Computed values

AuAgIn (space group P3m1), Pb_In (site 4 of 4), 1 in 16 by HSE → electronic density of states near the Fermi level (within about 0.4 eV) 0.245 states/eV per atom